Simulation summary

At the r2SCAN+rVV10 shifted to the HSE06 gap level, MnAs$_4$S$_7$ [C2/m] shows an index of refraction at 589 nm for light polarized perpendicular to the ab-plane of 3.90, a real part of the refractive index for E ∥ b at 589 nm of 5.08 and an index of refraction along a at a wavelength of 589 nm of 6.38.
According to r2SCAN+rVV10 shifted to the HSE06 gap, C$_{14}$H$_{10}$O$_4$ [P2/c] has a real part of the refractive index for E ∥ b at 589 nm of 1.61, an index of refraction along a at a wavelength of 589 nm of 1.97 and an index of refraction at 589 nm for light polarized perpendicular to the ab-plane of 2.09.
According to r2SCAN+U shifted to the HSE06 gap, UBaK$_2$F$_8$ [I$\bar{4}$m2] has a refractive index at 589 nm (E ⊥ c) of 1.50 and a n (E ∥ c, λ = 589 nm) of 1.51.
According to r2SCAN shifted to the HSE06 gap, PuPa$_3$N$_7$ [Cmcm] has an index of refraction along a at a wavelength of 589 nm of 3.59, a real part of the refractive index for E ∥ b at 589 nm of 3.73 and a n (E ∥ c, λ = 589 nm) of 3.96.
According to r2SCAN shifted to the HSE06 gap, ZrCu$_2$Bi$_2$O$_4$S$_2$ [I4/mmm] has a refractive index at 589 nm (E ⊥ c) of 3.34 and a n (E ∥ c, λ = 589 nm) of 3.36.
At the r2SCAN+U shifted to the HSE06 gap level, FeZnP$_2$O$_7$ [P$\bar{1}$] shows a refractive index n for 589 nm light polarised almost normal to the a–b plane of 1.70, a 589 nm refractive index along an indicatrix axis inclined at 22° to b of 1.72 and a refractive index at 589 nm in a direction 11° from the a axis of 1.74.
According to r2SCAN shifted to the HSE06 gap, BeCaB$_2$O$_5$ [P2$_1$/c] has a real part of the refractive index for E ∥ b at 589 nm of 1.68, an index of refraction at 589 nm for light polarized perpendicular to the ab-plane of 1.69 and an index of refraction along a at a wavelength of 589 nm of 1.70.
According to r2SCAN+U shifted to the HSE06 gap, U$_2$O$_5$ [C2/c] has a n (E ∥ c, λ = 589 nm) of 2.04, a real part of the refractive index for E ∥ b at 589 nm of 2.11 and an index of refraction for 589 nm light polarized perpendicular to the bc-plane of 2.17.
According to r2SCAN shifted to the HSE06 gap, Na2Al(CO3)(PO4) [P21/m] has a real part of the refractive index for E ∥ b at 589 nm of 1.48, a refractive index at 589 nm in a direction 15° from the a axis of 1.54 and a n at 589 nm along the indicatrix axis 13° from the crystallographic c axis of 1.57.
According to r2SCAN shifted to the HSE06 gap, ZrSrTeO$_6$ [P$\bar{3}$1c] has a refractive index at 589 nm (E ⊥ c) of 1.89 and a n (E ∥ c, λ = 589 nm) of 1.78.
At the r2SCAN shifted to the HSE06 gap level, KAu(IO3)4 [P1] shows a refractive index at 589 nm in a direction 9° from the a axis of 1.95, an index of refraction at 589 nm for light polarized almost perpendicular to the ac-plane of 2.12 and a n at 589 nm along the indicatrix axis 11° from the crystallographic c axis of 2.20.
At the r2SCAN shifted to the HSE06 gap level, YRbSiO$_4$ [P2$_1$/m] shows a real part of the refractive index for E ∥ b at 589 nm of 1.67, a refractive index n for 589 nm light polarised almost normal to the a–b plane of 1.67 and a refractive index at 589 nm in a direction 4° from the a axis of 1.71.
At the r2SCAN shifted to the HSE06 gap level, Sr2InRuO6 [C2/m] shows a refractive index at 589 nm in a direction 9° from the a axis of 2.39, a 589 nm refractive index along an indicatrix axis inclined at 48° to b of 2.40 and a 589 nm refractive index along an indicatrix axis inclined at 42° to b of 2.43.
According to r2SCAN shifted to the HSE06 gap, LiMnIrO6 [C2] has a n at 589 nm along the indicatrix axis 42° from the crystallographic c axis of 2.55, a refractive index at 589 nm in a direction 41° from the a axis of 2.58 and a real part of the refractive index for E ∥ b at 589 nm of 2.63.
According to r2SCAN+rVV10 shifted to the HSE06 gap, GaYBa$_2$S$_5$ [Cmc2$_1$] has an index of refraction along a at a wavelength of 589 nm of 2.41, a real part of the refractive index for E ∥ b at 589 nm of 2.34 and a n (E ∥ c, λ = 589 nm) of 2.37.
At the r2SCAN shifted to the HSE06 gap level, BiNaRbF$_6$ [P$\bar{3}$1c] shows a refractive index at 589 nm (E ⊥ c) of 1.51 and a n (E ∥ c, λ = 589 nm) of 1.49.
At the r2SCAN shifted to the HSE06 gap level, Sn$_2$P$_2$S$_6$ [Pc] shows a real part of the refractive index for E ∥ b at 589 nm of 2.77, a n at 589 nm along the indicatrix axis 10° from the crystallographic c axis of 2.79 and a refractive index at 589 nm nearly parallel to a* of 2.89. Measurements on it find a refractive index of 2.8 (single crystal, at 1313 nm).
At the r2SCAN+rVV10 shifted to the HSE06 gap level, C$_8$H$_6$AgF$_6$N$_4$P [Fdd2] shows an index of refraction along a at a wavelength of 589 nm of 1.83, a real part of the refractive index for E ∥ b at 589 nm of 1.83 and a n (E ∥ c, λ = 589 nm) of 1.57.
According to r2SCAN+rVV10 shifted to the HSE06 gap, RbAgTiBr6 [P312] has a refractive index at 589 nm (E ⊥ c) of 2.94 and a n (E ∥ c, λ = 589 nm) of 2.18.
According to r2SCAN+rVV10 shifted to the HSE06 gap, (NH4)3(HSO4)(SO4) [C2] has a n at 589 nm along the indicatrix axis 22° from the crystallographic c axis of 1.54, a real part of the refractive index for E ∥ b at 589 nm of 1.54 and a refractive index at 589 nm in a direction 29° from the a axis of 1.55. In the lab, (NH4)3(HSO4)(SO4) (letovicite, C2/c) shows a refractive index of 1.526 (single crystal, at 589 nm, single listed index).
According to r2SCAN+rVV10 shifted to the HSE06 gap, C$_{17}$H$_{11}$Cl$_2$CuN$_3$ [P$\bar{1}$] has a refractive index at 589 nm in a direction 26° from the a axis of 1.61, a 589 nm refractive index along an indicatrix axis inclined at 11° to b of 2.11 and a n at 589 nm along the indicatrix axis 38° from the crystallographic c axis of 2.23.
According to r2SCAN+rVV10 shifted to the HSE06 gap, GaDyTl$_2$I$_6$ [R3] has a refractive index at 589 nm (E ⊥ c) of 2.42 and a n (E ∥ c, λ = 589 nm) of 2.34.
At the r2SCAN shifted to the HSE06 gap level, ReScBaO$_6$ [P312] shows a refractive index at 589 nm (E ⊥ c) of 2.19 and a n (E ∥ c, λ = 589 nm) of 2.14.
At the r2SCAN+rVV10 shifted to the HSE06 gap level, C$_4$H$_{12}$N$_{10}$O$_8$ [P$\bar{1}$] shows a refractive index at 589 nm in a direction 12° from the a axis of 1.47, a n at 589 nm along the indicatrix axis 21° from the crystallographic c axis of 1.98 and a 589 nm refractive index along an indicatrix axis inclined at 38° to b of 2.72.